{"formula": "tantalum pentoxide (100) covered by Mg2PN3(100)", "xc": "r2SCAN+rVV10 with HSE06 band edges", "valence band step from Ta2O5 to Mg2PN3 [eV]": 1.84, "conduction band step from Ta2O5 to Mg2PN3 [eV]": 2.31}
{"formula": "6H silicon carbide (0001)B covered by lanthanum yttrium oxide (110)", "xc": "r2SCAN+rVV10 with HSE06 band edges", "valence band step from SiC to LaYO3 [eV]": -2.61, "conduction band step from SiC to LaYO3 [eV]": 0.830}
{"formula": "Fm-3m SrF2(110) on I4/mmm Bi2O2Se(103), fit 2", "xc": "r2SCAN+rVV10 with HSE06 band edges", "valence band step from Bi2O2Se to SrF2 [eV]": -4.24, "conduction band step from Bi2O2Se to SrF2 [eV]": 3.89}
{"formula": "Fm-3m KCl(100) on F-43m TbNiSb(110), fit 3", "xc": "r2SCAN+rVV10 with HSE06 band edges", "remark": "4f levels left out", "valence band step from TbNiSb to KCl [eV]": -4.67, "conduction band step from TbNiSb to KCl [eV]": 1.47}
{"formula": "strontium tungstate (101) covered by rhombohedral alumina(01-12)", "xc": "r2SCAN+rVV10 with HSE06 band edges", "valence band step from SrWO4 to Al2O3 [eV]": 1.10, "conduction band step from SrWO4 to Al2O3 [eV]": 3.35}
{"formula": "cubic zinc sulfide (110) covered by magnesium chloride (0001)", "xc": "r2SCAN+rVV10 with HSE06 band edges", "valence band step from ZnS to MgCl2 [eV]": -2.19, "conduction band step from ZnS to MgCl2 [eV]": 1.41}
{"formula": "hexagonal molybdenum disulfide (0001) covered by AlInN2(010) [wurtzite (10-10)]", "xc": "r2SCAN+rVV10 with HSE06 band edges", "valence band step from MoS2 to AlInN2 [eV]": -0.218, "conduction band step from MoS2 to AlInN2 [eV]": 0.851}
{"formula": "molybdenum diselenide (0001) covered by Sr3Ti2O7(001)", "xc": "r2SCAN+rVV10 with HSE06 band edges", "valence band step from MoSe2 to Sr3Ti2O7 [eV]": 0.0285, "conduction band step from MoSe2 to Sr3Ti2O7 [eV]": 2.08}
{"formula": "cesium bromide (110) covered by rubidium oxide (111)", "xc": "r2SCAN+rVV10 with HSE06 band edges", "valence band step from CsBr to Rb2O [eV]": 2.54, "conduction band step from CsBr to Rb2O [eV]": -0.279}
{"formula": "P4/nmm BiOCl(001) on P42/ncm AuBr(001)", "xc": "r2SCAN+rVV10 with HSE06 band edges", "valence band step from AuBr to BiOCl [eV]": -2.36, "conduction band step from AuBr to BiOCl [eV]": -1.50}
{"formula": "copper indium diselenide (101) covered by trigonal silica(10-10)", "xc": "r2SCAN+rVV10 with HSE06 band edges", "valence band step from CuInSe2 to SiO2 [eV]": -3.50, "conduction band step from CuInSe2 to SiO2 [eV]": 3.63}
{"formula": "Bi2OS2(001) covered by sodium chloride (100), lattice match 2", "xc": "r2SCAN+rVV10 with HSE06 band edges", "valence band step from Bi2OS2 to NaCl [eV]": -2.06, "conduction band step from Bi2OS2 to NaCl [eV]": 3.69}
{"formula": "cubic zinc sulfide (110) covered by cadmium fluoride (110)", "xc": "r2SCAN+rVV10 with HSE06 band edges", "valence band step from ZnS to CdF2 [eV]": -3.19, "conduction band step from ZnS to CdF2 [eV]": -1.37}
{"formula": "F-43m GaP(110) on P-3m1 MgAl2C2(10-11)", "xc": "r2SCAN+rVV10 with HSE06 band edges", "valence band step from MgAl2C2 to GaP [eV]": -0.670, "conduction band step from MgAl2C2 to GaP [eV]": -0.983}
{"formula": "Fm-3m LiBr(100) on F-43m CuCl(110), fit 2", "xc": "r2SCAN+rVV10 with HSE06 band edges", "valence band step from CuCl to LiBr [eV]": -1.45, "conduction band step from CuCl to LiBr [eV]": 2.32}
{"formula": "silver copper sulfide (001) covered by calcium fluoride (111)", "xc": "r2SCAN+rVV10 with HSE06 band edges", "valence band step from AgCuS to CaF2 [eV]": -4.75, "conduction band step from AgCuS to CaF2 [eV]": 3.61}
{"formula": "Ag2GeS3(100) covered by lithium bromide (110)", "xc": "r2SCAN+rVV10 with HSE06 band edges", "valence band step from Ag2GeS3 to LiBr [eV]": -1.12, "conduction band step from Ag2GeS3 to LiBr [eV]": 3.39}
{"formula": "gallium phosphide (110) covered by magnesium bromide (0001), lattice match 3", "xc": "r2SCAN+rVV10 with HSE06 band edges", "valence band step from GaP to MgBr2 [eV]": -2.22, "conduction band step from GaP to MgBr2 [eV]": 1.03}
{"formula": "silver aluminum telluride (101) covered by aluminum arsenide (110)", "xc": "r2SCAN+rVV10 with HSE06 band edges", "valence band step from AgAlTe2 to AlAs [eV]": -0.0356, "conduction band step from AgAlTe2 to AlAs [eV]": -0.0178}
{"formula": "zinc tin arsenide (110) covered by strontium fluoride (110)", "xc": "r2SCAN+rVV10 with HSE06 band edges", "valence band step from ZnSnAs2 to SrF2 [eV]": -5.43, "conduction band step from ZnSnAs2 to SrF2 [eV]": 3.00}
{"formula": "SiGe(110) covered by silica(100) [P41212]", "xc": "r2SCAN+rVV10 with HSE06 band edges", "valence band step from SiGe to SiO2 [eV]": -4.04, "conduction band step from SiGe to SiO2 [eV]": 2.51}
{"formula": "P42/mnm MgF2(110) on Pm-3m RbCaF3(100)", "xc": "r2SCAN+rVV10 with HSE06 band edges", "valence band step from RbCaF3 to MgF2 [eV]": -0.622, "conduction band step from RbCaF3 to MgF2 [eV]": 0.292}
{"formula": "germanium selenide (001) covered by silicon(110)", "xc": "r2SCAN+rVV10 with HSE06 band edges", "valence band step from GeSe to Si [eV]": 0.0652, "conduction band step from GeSe to Si [eV]": -0.151}
{"formula": "scandium(III) selenide (001) covered by calcium titanate (001)", "xc": "r2SCAN+rVV10 with HSE06 band edges", "valence band step from Sc2Se3 to CaTiO3 [eV]": -2.08, "conduction band step from Sc2Se3 to CaTiO3 [eV]": 0.596}